Calculated properties

| formula | space group | system | theory | result | lab value |
|---|---|---|---|---|---|
| orthorhombic NaTaO3 | Pnma | - | PBE0 | high-frequency dielectric constant 4.35; min ω_opt(Γ) 55 1/cm; highest zone-centre vibrational frequency including the LO shift 967 1/cm | - |
| MgIn2S4 | Fd-3m | - | perturbation theory (r²SCAN) | high-frequency dielectric constant ε_∞ used in the AMSET calculation 5.6 | - |
| trigonal ordered Sn0.25Ge0.75O2 | P3_221 | (02-21) surface plane | r2SCAN | surface energy σ 1.06 J/m2 | - |
| tetragonal Tl2SeBr4 | I4/mmm | gap: HSE06, wavelength: 589, thickness: 500 | r²SCAN with independent particles and HSE06's gap | polarization anisotropy of the absorption onset 0.73 eV; absorption coefficient at 589 nm 0.00 per μm; photovoltaic efficiency limit for an absorber thickness of 500 nm 2.4 %; ion-clamped dielectric constant within the independent-particle approximation (IPA) 5.07 | - |
| monoclinic Mg2CdSe3 | Cc | - | r2SCAN | κ_L along a at 300 K (BTE, r2SCAN) 6.26 W/(m·K); κ_lat,b (300 K, BTE, r2SCAN) 5.53 W/(m·K); κ_L along c at 300 K (r2SCAN-BTE) 6.07 W/(m·K); Λ at κ_cum/κ_L = 0.5 (r2SCAN phonon BTE, 300 K) 135.2 nm; isotopically pure average lattice thermal conductivity at 300 K (r2SCAN, BTE) 6.02 W/(m·K); four-phonon scattering fraction for heat-carrying modes at 300 K from the Boltzmann transport equation with r2SCAN 14.4 % | - |
| argutite (GeO2) | - | - | r²SCAN+rVV10 | modulus of rigidity (G) 150 GPa; tensile modulus 376 GPa | shear modulus = 150.8 GPa (rutile structure, 298 K, isotropic average), Young's modulus = 378 GPa (tetragonal, isotropic average) |
| monoclinic Cu2HgSnSe3S | Cm | - | r²SCAN+rVV10 | ρ 6.34 g/cm³; formation energy with respect to competing phases 17 meV atom⁻¹; cohesive energy of the solid 3.29 eV atom⁻¹ | - |
| Cu2MgIn2S5 | C2221 | - | HSE06 | calculated band gap 1.66 eV | - |